Calculations on half-Heusler PdZrGe [F-43m] with PET-OMAD-S (machine-learned potential) yield an atomic volume of 19 A^3/atom. Calculations on Ga3AlAs2Bi2 [Pmm2] with optB88-vdW yield an atomic volume of 28 A^3/atom. Calculations on WCd2MgO6 [R3] (shear strain of +4.5% between the [0001] and [11-20] directions) with DD-r2SCANH+SOC yield a computed direct gap E_g,dir of 4.754 eV. Calculations on CoHfGe2 [P4/nmm] with PET-OMat-S (machine-learned potential) yield a formation energy per atom of -0.5 eV/atom. With PET-MAD-S 1.6 (machine-learned potential), we obtain for AlInPBi [Pmm2] a modulus of rigidity (Hill average) of 24.93 GPa, an isotropic Young's modulus in the Voigt–Reuss–Hill (VRH) scheme of 64.78 GPa, a VRH Poisson's ratio of 0.299, a polycrystalline longitudinal elastic wave velocity v_l of 3.953 km/s, a transverse acoustic velocity v_T in polycrystalline form of 2.117 km/s and a Debye temperature from elastic wave velocities of 230.5 K. Calculations on HgCd5S4Te2 [R3] with HSE06 yield a lowest q = 0 optical phonon frequency ν_opt (minus sign if imaginary) of 33.40 cm⁻¹. Calculations on AlAuNi2 [P4/mmm] (lattice parameters set to Ni2AuGa values) with r²SCAN yield a lowest q = 0 optical phonon frequency ν_opt (minus sign if imaginary) of 115.5 cm⁻¹. With vdW-DF2, we obtain for VNbN2 [P-6] an atomic volume of 10 A^3/atom. Calculations on CdB2TiO6 [R-3] with r2SCAN+rVV10 yield an average electron effective mass of 2.40 m_e. With MACE-MPA-0 (machine-learned potential), we obtain for MgCa4Ba [P4/mmm] an atomic volume of 42 A^3/atom. With PET-OMat-S (machine-learned potential), we obtain for In2ZnCd3 [P4/mmm] (remark: doubtful: it relaxed to a cell whose proportions differ from the given one's by over 8%) a modulus of rigidity (Hill average) of 2.48 GPa, an isotropic Young's modulus in the Voigt–Reuss–Hill (VRH) scheme of 7.28 GPa, a C11 of 38.87 GPa, a C12 of 36.23 GPa, a C13 of 33.81 GPa and a C33 of 42.87 GPa. Calculations on Mg3BeS2Te2 [R3m] with PBEsol yield a bulk modulus B of 50 GPa. Calculations on Pd2MnO6 [P-31m] with MS2 yield a net magnetization of 0.3 μB/atom. With r²SCAN, we obtain for AlGaIn2As4 [R3m] an atomic volume of 26 A^3/atom. Calculations on La2O [Cmc21] with PBEsol yield an atomic volume of 25 A^3/atom. Calculations on MgHg2S3 [P3m1] with HSE06 yield a computed band gap of 1.0 eV.